First-principles data

RPBE on r2SCAN+rVV10 geometries gives (0001)-oriented wurtzite Al0.86Sc0.14N between short-circuited tantalum-terminated TaN(111) electrodes (idealized single-domain stack with sharp interfaces, film of 8 cation planes with minority cations ordered in zigzag chains, its in-plane lattice imposed on TaN (NaCl prototype)) (remark: not checked against measurements; an electrode reconstructed) an internal electric field along the film normal (positive along the polarization) of 1.0 MV/cm.

RPBE on r2SCAN+rVV10 geometries predicts that polar o-phase (Pca21) Hf0.5Zr0.5O2(001) with RuAl(110) top and bottom contacts shorted together (8 cation planes thick, ordered alloy, CsCl-type RuAl strained to fit the film, abrupt single-domain model, polarization counted from cubic fluorite, with 1/2 O removed and 1/2 N added for each outermost cation at its top interface, polarized toward the top interface) (remark: not checked against measurements) has an internal electric field along the film normal (positive along the polarization) of 0.3 MV/cm.

PBEsol on r2SCAN+rVV10 geometries gives a shorted capacitor of wurtzite Al0.86Sc0.14N (0001) between Mo-ended MoN(0001) electrodes (8 cation planes thick, ordered alloy with zigzag chains of the rarer cation, NiAs-type MoN strained to fit the film, abrupt single-domain model) (remark: not checked against measurements) an internal electric field along the film normal (positive along the polarization) of 3.2 MV/cm.

LDA on r2SCAN+rVV10 geometries predicts that a shorted FeCAP made of (001)-oriented Pca21 Hf0.5Zr0.5O2 and (100)-oriented, oxygen-terminated RuO2 electrodes (8 cation planes thick, ordered alloy, rutile RuO2 strained to fit the film, abrupt single-domain model, polarization counted from cubic fluorite, with 1/2 O added for each outermost cation at its top interface, polarized away from the top interface) (remark: not checked against measurements; sensitive to spin; the film became distorted at an interface) has an internal electric field along the film normal (positive along the polarization) of -9.7 MV/cm.

r2SCAN+rVV10 predicts that an MFM capacitor at V = 0 (film: Pca21 Hf0.5Zr0.5O2 (111), both electrodes: Ru (0001)) (N = 6 cation planes, ordered solid solution, hcp Ru coherently strained to the film, abrupt single-domain slab, P measured from cubic Fm-3m fluorite, one monolayer of Nb in place of the top electrode's first plane, polarized away from the top interface) (remark: not checked against measurements) has an internal electric field along the film normal (positive along the polarization) of 7.1 MV/cm.

RPBE on r2SCAN+rVV10 geometries gives a Pca2_1 Hf0.5Zr0.5O2(111) ferroelectric capacitor with Pt(111) electrodes under short-circuit boundary conditions (6 cation planes thick, ordered alloy, fcc Pt strained to fit the film, abrupt single-domain model, polarization counted from cubic fluorite, with 1/2 O removed and 1/2 N added for each outermost cation at its top interface, polarized toward the top interface) (remark: not checked against measurements; an electrode reconstructed) an internal electric field along the film normal (positive along the polarization) of -1.1 MV/cm.

LDA on r2SCAN+rVV10 geometries predicts that a shorted FeCAP made of (001)-oriented Pca21 ZrO2 and (111)-oriented, nitrogen-terminated HfN electrodes (film thickness 8 cation planes, misfit strain taken up by rock-salt HfN, sharp interfaces, no domain walls, P measured from cubic fluorite) (remark: not checked against measurements; an electrode reconstructed) has an internal electric field along the film normal (positive along the polarization) of 1.0 MV/cm.

TASK on r2SCAN+rVV10 geometries predicts that a shorted capacitor of polar (Pca21) HfO2 (001) between Ta-ended TaN(111) electrodes (8 cation planes thick, rock-salt TaN strained to fit the film, abrupt single-domain model, polarization counted from cubic fluorite) (remark: not checked against measurements; an electrode reconstructed) has an internal electric field along the film normal (positive along the polarization) of 5.2 MV/cm.

r2SCAN+rVV10 gives (0001)-oriented wurtzite Zn0.67Mg0.33O between short-circuited aluminum-terminated IrAl(001) electrodes (8 cation monolayers, ordered supercell with zigzag chains of the less abundant cation, CsCl-type IrAl strained to match the film in-plane, single-domain) (remark: not checked against measurements; the electrode is strained by up to 6.2%; an interface reacted; a band edge is near the Fermi level in r2SCAN+rVV10, so carriers may spill into the film) an internal electric field along the film normal (positive along the polarization) of 3.7 MV/cm.

TASK on r2SCAN+rVV10 geometries predicts that a shorted capacitor of wurtzite Al0.67Sc0.33N (0001) on Ti-ended TiN(111) and under W(110) (8 cation planes thick, ordered alloy with zigzag chains of the rarer cation, rock-salt TiN and bcc W strained to fit the film, abrupt single-domain model, polarized toward the top interface) (remark: not checked against measurements; the bottom electrode is strained by up to 5.6%) has an internal electric field along the film normal (positive along the polarization) of 5.3 MV/cm.

LDA on r2SCAN+rVV10 geometries gives a shorted capacitor of wurtzite GaN (0001) between IrO2-ended SrIrO3(001) electrodes (8 cation planes thick, cubic perovskite SrIrO3 strained to fit the film, single domain) (remark: not checked against measurements; an electrode reconstructed; an interface reacted; sensitive to spin) an internal electric field along the film normal (positive along the polarization) of -1.0 MV/cm.

r2SCAN+rVV10 gives a shorted metal/Al0.86B0.14N/metal structure ((0001)-oriented wurtzite film, Ti(0001) electrodes) (single-domain film of 8 cation layers, zigzag-chain ordering of the minority cation, hcp Ti coherently strained to the film) (remark: not checked against measurements; an electrode reconstructed; an interface reacted) an internal electric field along the film normal (positive along the polarization) of 0.0 MV/cm.

PBEsol on r2SCAN+rVV10 geometries gives polar o-phase (Pca21) Hf0.5Zr0.5O2(001) with RhAl(110) top and bottom contacts shorted together (8 cation layers thick, ordered alloy, CsCl-type RhAl strained to match the film, abrupt interfaces, single domain, polarization relative to cubic fluorite) (remark: not checked against measurements) an internal electric field along the film normal (positive along the polarization) of 3.7 MV/cm.

PBEsol on r2SCAN+rVV10 geometries gives an MFM capacitor at V = 0 (film: Pca21 HfO2 (001), both electrodes: Mo (110)) (8 cation planes thick, bcc Mo strained to fit the film, abrupt single-domain model, polarization counted from cubic fluorite, with 1/2 H added for each outermost cation at its top interface, polarized toward the top interface) (remark: not checked against measurements) an internal electric field along the film normal (positive along the polarization) of 1.8 MV/cm.

PBEsol on r2SCAN+rVV10 geometries predicts that a shorted FeCAP made of (001)-oriented Pca21 Hf0.5Zr0.5O2 and (111)-oriented, tantalum-terminated TaN electrodes (8 cation planes thick, ordered alloy, rock-salt TaN strained to fit the film, abrupt single-domain model, polarization counted from cubic fluorite, with 1 O removed for each outermost cation at its top interface, polarized toward the top interface) (remark: not checked against measurements; an electrode reconstructed) has an internal electric field along the film normal (positive along the polarization) of -1.9 MV/cm.

PBEsol on r2SCAN+rVV10 geometries predicts that an MFM capacitor at 0 V (ferroelectric: tetragonal P4mm KNbO3 (001), both electrodes: Ag (001)) (17 cation planes thick, ending in NbO2, fcc Ag strained to fit the film, started as one domain, polarity named as it started) (remark: not checked against measurements; the film split into two opposed domains, so its polarization and field are only means; sensitive to the k-mesh; carriers spilled into the film in r2SCAN+rVV10, so barriers and fields reflect a pinned band edge, not the interface; rough, as the potential in the film isn't linear) has an internal electric field along the film normal (positive along the polarization) of 0.1 MV/cm.

PBEsol on r2SCAN+rVV10 geometries gives a shorted capacitor of wurtzite ZnO (0001) between C-ended TiC(111) electrodes (8 cation planes thick, rock-salt TiC strained to fit the film, abrupt single-domain model) (remark: not checked against measurements; the electrode is strained by up to 5.7%; an electrode reconstructed; sensitive to the k-mesh; a band edge is near the Fermi level in r2SCAN+rVV10, so carriers may spill into the film) an internal electric field along the film normal (positive along the polarization) of 4.4 MV/cm.

LDA on r2SCAN+rVV10 geometries predicts that a wurtzite-phase Al0.67Sc0.33N(0001) layer between two platinum (111) contacts held at the same potential (8 cation monolayers, zigzag cation ordering, fcc Pt electrodes strained to the film's in-plane lattice, abrupt single-domain, electrode metal of the first plane at the top interface swapped for W, P pointing from the bottom interface toward the top one) (remark: not checked against measurements; an electrode reconstructed) has an internal electric field along the film normal (positive along the polarization) of -1.5 MV/cm.

r2SCAN+rVV10 predicts that a shorted capacitor of polar (Pca21) HfO2 (001) between Ti-ended TiN(111) electrodes (8 cation planes thick, rock-salt TiN strained to fit the film, abrupt single-domain model, polarization counted from cubic fluorite, with 1/2 O added and 1/2 H added for each outermost cation at its top interface, polarized away from the top interface) (remark: not checked against measurements) has an internal electric field along the film normal (positive along the polarization) of 0.9 MV/cm.

RPBE on r2SCAN+rVV10 geometries gives a shorted capacitor of tetragonal (P4mm) PbZr0.5Ti0.5O3 (001) between TiC(001) electrodes (17 cation planes thick, ending in PbO, ordered alloy, rock-salt TiC strained to fit the film, abrupt single-domain model) (remark: not checked against measurements; the electrode is strained by up to 7.7%; a band edge is near the Fermi level in r2SCAN+rVV10, so carriers may spill into the film) an internal electric field along the film normal (positive along the polarization) of -4.1 MV/cm.

r2SCAN+rVV10 predicts that a shorted capacitor of wurtzite Al0.67Sc0.33N (0001) on Mo(110) and under W(110) (8 cation planes thick, ordered alloy with zigzag chains of the rarer cation, bcc Mo and bcc W strained to fit the film, abrupt single-domain model, polarized toward the top interface) (remark: not checked against measurements) has an internal electric field along the film normal (positive along the polarization) of 2.4 MV/cm.

TASK on r2SCAN+rVV10 geometries predicts that (001)-oriented tetragonal P4mm PbTiO3 sandwiched between a SrO-terminated SrRuO3(001) bottom electrode and a SrO-terminated SrMoO3(001) top electrode, electrodes shorted (17 cation planes thick, ending in TiO2, cubic perovskite SrRuO3 and cubic perovskite SrMoO3 strained to fit the film, abrupt single-domain model, polarized away from the top interface) (remark: not checked against measurements; carriers spilled into the film in r2SCAN+rVV10, so barriers and fields reflect a pinned band edge, not the interface) has an internal electric field along the film normal (positive along the polarization) of -4.4 MV/cm.

LDA on r2SCAN+rVV10 geometries gives an MFM capacitor at V = 0 (film: Pca21 ZrO2 (001), both electrodes: Mo (110)) (8 cation planes thick, bcc Mo strained to fit the film, abrupt single-domain model, polarization counted from cubic fluorite, with 1/2 O removed for each outermost cation at its top interface, polarized away from the top interface) (remark: not checked against measurements) an internal electric field along the film normal (positive along the polarization) of 0.3 MV/cm.

TASK on r2SCAN+rVV10 geometries gives an MFM capacitor at V = 0 (film: Pca21 ZrO2 (001), both electrodes: Ag (111)) (thickness 8 cation planes, fcc-Ag strained in plane to the ferroelectric, atomically sharp interfaces, monodomain, polarization with respect to the cubic fluorite phase) (remark: not checked against measurements; the electrode is strained by up to 5.3%) an internal electric field along the film normal (positive along the polarization) of 0.2 MV/cm.

PBEsol on r2SCAN+rVV10 geometries predicts that an MFM capacitor at V = 0 (film: Pca21 Hf0.5Zr0.5O2 (001), both electrodes: W (110)) (thickness 8 cation planes, ordered alloy, bcc W electrodes strained onto the film, abrupt single-domain, P with respect to cubic fluorite, top interface with its first electrode layer replaced by Pt, P directed toward the top) (remark: not checked against measurements; an electrode reconstructed) has an internal electric field along the film normal (positive along the polarization) of 7.5 MV/cm.

LDA on r2SCAN+rVV10 geometries predicts that a shorted capacitor of monoclinic (P21/c) Hf0.5Zr0.5O2 (001) between Ni(001) electrodes (8 cation planes thick, ordered alloy, clamped to the polar phase's lattice, twofold axis a along the polar phase's long axis, fcc Ni strained to fit the film, abrupt single-domain model) (remark: not checked against measurements) has an OOP electric field magnitude in the film of 0.0 MV/cm.

TASK on r2SCAN+rVV10 geometries gives a wurtzite-phase Al0.67Sc0.33N(0001) layer between two molybdenum (110) contacts held at the same potential (8 cation planes thick, ordered alloy with zigzag chains of the rarer cation, bcc Mo strained to fit the film, abrupt single-domain model, with 1/3 N removed for each outermost cation at its top interface, polarized away from the top interface) (remark: not checked against measurements) an internal electric field along the film normal (positive along the polarization) of 4.0 MV/cm.

TASK on r2SCAN+rVV10 geometries gives an MFM capacitor at V = 0 (film: Pca21 ZrO2 (001), both electrodes: W (110)) (8 cation planes thick, bcc W strained to fit the film, abrupt single-domain model, polarization counted from cubic fluorite, with 1/2 H added for each outermost cation at its top interface, polarized away from the top interface) (remark: not checked against measurements) an internal electric field along the film normal (positive along the polarization) of 2.2 MV/cm.

PBEsol on r2SCAN+rVV10 geometries gives (0001)-oriented wurtzite Al0.67Sc0.33N between short-circuited titanium-terminated TiN(111) electrodes (8 cation planes thick, ordered alloy with zigzag chains of the rarer cation, rock-salt TiN strained to fit the film, single domain, with In in place of all the outermost cations at its top interface, polarized toward the top interface) (remark: not checked against measurements; the electrode is strained by up to 5.6%; an interface reacted) an internal electric field along the film normal (positive along the polarization) of 3.0 MV/cm.

PBEsol on r2SCAN+rVV10 geometries gives a shorted capacitor of wurtzite Al0.67Sc0.33N (0001) between Ru(0001) electrodes (8 cation planes thick, ordered alloy with zigzag chains of the rarer cation, hcp Ru strained to fit the film, abrupt single-domain model, with 2/3 N added for each outermost cation at its top interface, polarized toward the top interface) (remark: not checked against measurements) an internal electric field along the film normal (positive along the polarization) of 3.7 MV/cm.

PBEsol on r2SCAN+rVV10 geometries predicts that a Pca2_1 Hf0.5Zr0.5O2(111) ferroelectric capacitor with Rh(111) electrodes under short-circuit boundary conditions (6 cation planes thick, ordered alloy, fcc Rh strained to fit the film, abrupt single-domain model, polarization counted from cubic fluorite, with 1 O removed for each outermost cation at its top interface, polarized toward the top interface) (remark: not checked against measurements) has an internal electric field along the film normal (positive along the polarization) of -3.2 MV/cm.

RPBE on r2SCAN+rVV10 geometries predicts that (001)-oriented tetragonal P4mm PbTiO3 sandwiched between SrO-terminated SrRuO3(001) (bottom) and Au(001) (top), with the electrodes shorted (slab of 17 cation planes, TiO2-terminated, cubic perovskite SrRuO3 and fcc Au strained to fit the film, sharp single-domain model, P directed toward the bottom interface after spontaneous reversal of the starting upward P) (remark: not checked against measurements; the top electrode is strained by up to 5.7%; sensitive to the k-mesh; carriers spilled into the film in r2SCAN+rVV10, so barriers and fields reflect a pinned band edge, not the interface) has an internal electric field along the film normal (positive along the polarization) of -3.4 MV/cm.